Simulation summary

B3LYP-D4/C-PCM predicts that the second TS of Si-N bond scission by the OH⁻ ion in aqueous solution (Si(NH2)3-NH2 cluster model of silicon nitride) (3 further explicit waters, etchant at 1 mol/L, associative path; at this point: H transfer) has a d(Si–N) for the bond to the leaving group of 1.924 angstrom and a magnitude of the imaginary frequency ν‡ of 957 cm^-1.
rev-vdW-DF2 predicts that the reaction Ti(CH3NCH2)(N(CH3)2)Cl2* → Ti(N(CH3)2)Cl2* + CH3NCH2* on Si-terminated C54-TiSi2(111) (remark: this method missed its lab check; only an estimate, as no saddle converged) has an E_TS − E_IS, with the adsorbed reactant as initial state of 0.84 eV.
transition-state theory on r2SCAN+rVV10 predicts that the reaction MoO2Br* + H2 → MoHO2* + HBr on β-Si3N4(0001) with 6.0 OH and 6.0 NH per nm², carrying the product of O-H* + MoO2Br2 → O-MoO2Br* + HBr (A = 1.50 nm², P = 10 Pa) (remark: not checked against measurements; the reference surface relaxed to a lower form; the slab has a lower form) has a 250 °C desorption rate constant of the gaseous product, as log10(k/s⁻¹) of 12.0 and a log10 of the reaction probability per impingement at T = 250 °C of -15.9.
HSE06 ΔSCF predicts that a Si atom (bonded to 3 O at 1.63 to 1.65 Å and 1 Si at 2.39 Å; 1.8 Å from the defect's centre; 0.1 Å into the amorphous SiO2 from the interface) at a Si vacancy (charge 0; 0.6 Å into the Si from the interface) in a stack of SiO2-covered Si(001) (model #3) (remark: atoms' shifts narrowly missed their lab check; one small model of the interface; includes a wider rearrangement of the stack; atoms move off their sites; the frozen core made Si's shifts 12% too large in test molecules) has a Si 2p binding energy shift with respect to the same atom without the defect of 3.12 eV.
hybrid DFT (HSE06) predicts that the hydrogen–nitrogen complex (H_i–N_i) in c-elemental silicon (energetically preferred configuration in each charge state) has a formation energy change ΔE_form of the defect in charge state 0 for a -1.5% hydrostatic change in cell volume of 128 meV, a formation energy change ΔE_form of the defect in charge state 0 for a +1.5% hydrostatic change in cell volume of -126 meV, a formation energy relative to the unstrained crystal at +2% biaxial strain in the (001) plane, most stable orientation, defect charge 0 of -217 meV, a strain-induced shift in formation energy for the lowest-energy defect orientation, uniaxial stress along [110], -1% strain, q = 0 of -11 meV and a strain-induced shift in formation energy for the lowest-energy defect orientation, uniaxial stress along [110], +1% strain, q = 0 of -113 meV.
HSE06+D3(BJ)//r2SCAN+rVV10 gives nickel cluster (n = 2) on a bare AlN(10-10) substrate (lowest total energy among the structures sampled, no cluster-surface reaction) (remark: the same calculation in r2SCAN+rVV10 missed its lab check; the program warned about an electronic state) an energy gain per atom on clustering of isolated adatoms (positive if clustering is favorable) of 0.53 eV, a binding energy of one atom to the rest of the adsorbed cluster, relative to an isolated adatom (positive if bound) of 1.07 eV and a per-atom atomisation energy of the adsorbed cluster into gas-phase atoms, leaving the clean slab of 3.02 eV.
r2SCAN+rVV10 predicts that the etch step (*O)SiF3 + HCl(g) → *OH + SiClF3(g) (HCl breaking the last Si-O back bond; once the site has reacted with 1 HF) on α-quartz SiO2(0001) with 9.7 F per nm² (1.44 nm² cell) (remark: one edge is a state of the slab's back) has a vacuum-referenced energy of the slab's lowest unoccupied state after reaction and desorption of any volatile product of -2.67 eV.
DFT (r2SCAN) gives an O atom (bonded to 2 In and 2 Zn; 2.80 Å from the defect) at interstitial H (charge -1; as H on metal; nearest metals Zn at 1.6 Å, Zn at 1.8 Å, Ga at 2.6 Å, Zn at 2.7 Å and In at 3.2 Å) in am-InGaZnO4 (remark: not checked against measurements; a learned potential made the glass; usually not the lowest form at this charge; without the cell's charged background, about 0.2 eV higher per unit of positive charge; with the core hole its sign may differ) an initial-state oxygen 1s core-electron binding energy minus its mean value in the film without defects of -0.32 eV and a change in the atom's initial-state O 1s binding energy on introducing the defect of 0.02 eV.
rev-vdW-DF2 on r2SCAN+rVV10 geometries gives the reaction Si-O + H2O → Si-OH + H-O of one molecule with one Si-O bond in organosilica glass (SiCOH) with Si:CH3 = 3:2 (model composition Si27C18O45H54) (a single typical 1.61 Å bond between the attacked Si (bound to 4 O) and the leaving O (bound to 2 Si, bond angle 145°)) (remark: not checked against measurements; the glass is a bond-switching model) an energy of the molecular precursor state relative to the gas-phase molecule plus the empty glass of -0.44 eV.
DFT (r2SCAN) gives interstitial beryllium diffusion in cubic diamond (carbon) (path: the lowest for long-range travel, charge +2) (remark: this method missed its lab check) a ΔV_m (> 0 if the migration barrier rises under compression) of 1.3 Å³, a biaxial strain sensitivity of the activation energy for migration, (001) plane, tension positive of -65 meV/%, a minimum strain derivative of the migration barrier over orientations, uniaxial stress along [110] (tensile strain positive) of -72 meV/% and a max. dE_m/dε over orientations (uniaxial stress ∥ [110], tensile ε > 0) of 8 meV/%.
harmonic transition-state theory on r2SCAN+rVV10//rev-vdW-DF2 gives cyclo[C(CHC)CHCHCHCH]* + O* → cyclo[C(CC)CHCHCHCH]* + OH* on Mo(110) (remark: the same calculation in rev-vdW-DF2 missed its lab check on barriers) a log₁₀(k_1/s⁻¹), forward step, per site with θ = 1 for each adsorbed reactant, T = 200 °C of -6.3, a log₁₀(k_1/s⁻¹), forward step, per site with θ = 1 for each adsorbed reactant, T = 300 °C of -2.8, a log₁₀(k_1/s⁻¹), forward step, per site with θ = 1 for each adsorbed reactant, T = 400 °C of -0.3 and a lg(k_rev/s⁻¹) at 300 °C, site-normalised, unit coverages of 4.8.
HSE06 on r2SCAN geometries gives an O atom (bonded to 2 In and 1 Ga; 3.48 Å from the defect) at interstitial H (charge +1; as a hydroxyl; nearest metals Ga at 2.5 Å, Ga at 2.6 Å, In at 2.9 Å, In at 3.3 Å and Zn at 3.5 Å) in amorphous In-Ga-Zn oxide (In:Ga:Zn = 1:3:2) (remark: such values missed their lab check; a learned potential made the glass) a ¹⁷O quadrupolar coupling constant C_Q of 3.96 MHz.
RPBE//rev-vdW-DF2 gives the reaction NHNH* → NHN* + H* on Ru(10-15) an E_TS − E_IS, with the adsorbed reactant as initial state of 0.99 eV and a transition-state energy referenced to the vapour-phase reactant of -1.09 eV.
PBEsol on HSE06 geometries gives a vacancy of Si next to interstitial H in zinc-blende SiGe (F-43m) (an ordered alloy, charge -1, spin 1, about C3v symmetry, nucleus: Si with 4 Ge at 2.40 to 2.41 Å, 6.19 Å from the atom with the most spin, mean of 6 alike) (remark: the isotropic part lacks core polarization) a ²⁹Si isotropic hf coupling (A_xx + A_yy + A_zz)/3 of -5.25 MHz and a ²⁹Si dipolar hyperfine coupling T (A∥ = a_iso + 2T) of -1.07 MHz.
DD-PBE0 predicts that oxygen interstitial (O_i) in a-In-Ga-Zn-O with In:Ga:Zn = 4:1:1 (site geometry at q = 0: peroxide, O(1)–In 2.10, 2.37 Å, O(2)–In 2.23, 2.28 Å, E_F = E_C, ½O2 reference) (remark: a learned potential made the glass; not checked against measurements, and a related check on crystals missed; one site in one model) has a formation energy of the defect in the 0 charge state of 0.58 eV and a formation energy of the defect in the -2 charge state of -1.94 eV.
B3LYP-D4/C-PCM with no outer waters predicts that [Au(C2H3N3)(OH)] dissolved in water (linear, singlet, ligand bound by 1 ring N, protonated at ring N; ligand, in any protonation state: 1,2,4-triazole) has a highest vibrational wavenumber in the harmonic approximation of 3787 cm^-1.
HSE06-D3(BJ)//r2SCAN+rVV10 gives the ligand transfer F* + GaCl3 → Cl* + GaFCl2, which hands Cl to a top Al atom (originally bonded to 5 F) on α-AlF3(01-12) at its fivefold site (1.92 nm² cell) (remark: r2SCAN+rVV10 missed its lab check on barriers; no saddle was found; the ligand ends on another atom) a ΔE‡ relative to the adsorbed state of 2.38 eV.
ωB97M-V//ωB97X-D3(BJ) gives the gas-phase dissociation V(NMe2)⁻ → V + NMe2⁻ (remark: not checked against measurements; a ground state's spin is unsure) a ΔE_diss(0 K) of 2.97 eV.
r2SCAN ΔSCF on r2SCAN+rVV10 geometries gives a Hf atom (bonded to 4 Cl, and to 2 O of the surface) of intact adsorbed HfCl4 on hydroxylated (-111) face of monoclinic-phase HfO2 bearing 2.3 terminal and 2.3 bridging OH groups per square nanometer (adsorbate coverage of 0.76 per nm²) (remark: its lab check passed, but had no case like this; partly dissociated, with a bond stretched by over 18%; its calibration, in a metal, may not carry over; at best metastable, as a reacted form is lower; a bond of the surface opens; less sure for a transition metal in a compound) an E_B(Hf 4f7/2) (adsorbate-free surface E_vac = 0, calibrated to one experimental line) of 22.01 eV.
a collision-limit estimate on ωB97M-V//PBE0-D3(BJ) gives the gas-phase reaction HfCl3(NiPr2) → HfCl3 + NiPr2 (remark: not checked against measurements) an upper-bound log10 k(p→∞) at 200 °C, with k in s⁻¹ of -24.9, an upper-bound log10 k(p→∞) at 300 °C, with k in s⁻¹ of -17.1 and an upper-bound log10 k(p→∞) at 400 °C, with k in s⁻¹ of -11.6.
LAK on r2SCAN geometries gives an In atom (neighbours O at 2.12, 2.12, 2.34 and 2.35 Å; H at 2.42 Å; nearest metal Zn at 2.84 Å; 1.94 Å from the defect) with the most spin in its sphere at an O vacancy holding one H (charge 0; as H on metal; the missing O was bonded to 1 In and 3 Zn; nearest metals Zn at 1.7 Å, In at 1.9 Å, Zn at 2.1 Å, Zn at 2.6 Å and Zn at 3.5 Å) in a-InGaZnO (In:Ga:Zn = 1:1:2) (remark: not checked against measurements; a learned potential made the glass; it may ionize in a larger cell; the isotropic part lacks core polarization; this form is never the stable one in HSE06) a ¹¹⁵In isotropic hyperfine coupling constant of 6236 MHz, a ¹¹⁵In A-tensor principal value (smallest by absolute value) of 6153 MHz, a ¹¹⁵In hyperfine interaction along the principal axis of second-strongest coupling of 6159 MHz and a largest-magnitude principal value of the ¹¹⁵In hyperfine tensor of 6396 MHz.
PBE0-D3(BJ)//ωB97X-D3(BJ) gives the gas-phase protolysis Ir(MeCp)(chd) + HI → Ir(chd)I + MeCpH (MeCpH: 1-methylcyclopentadiene, chd: 1,3-cyclohexadiene) (remark: the same calculation in ωB97M-V missed its lab check on transition metals' reaction enthalpies) an enthalpy change from reactants to products at 298 K of 75.9 kJ mol⁻¹.
r2SCAN with HSE06 band edges predicts that carbon at an interstitial site (C_i) in ceria (cerium(IV) oxide) (remark: a lower state may be missing; such peaks were too low in GaN) has a luminescence peak if a centre of charge +3 captures a hole radiatively of 1.88 eV.
PBEsol + non-self-consistent spin-orbit coupling on rescaled r2SCAN geometries gives a freestanding (100) thin film (t = 0.69 nm) of NbAs (niobium monoarsenide) (I41md) (slab of 4 atomic layers, ordered H adlayer (2.4 atoms/nm²) on the top surface, 300 K, transport along [001]) (remark: not checked against measurements; a slightly lower magnetic state may exist) a G_ball/W (ΔE_F = -0.2 eV) of 0.955 G₀/nm, a G_ball/W (ΔE_F = -0.1 eV) of 1.68 G₀/nm, a G_ball/W (ΔE_F = +0.1 eV) of 2.62 G₀/nm and a G_ball/W (ΔE_F = +0.2 eV) of 1.93 G₀/nm.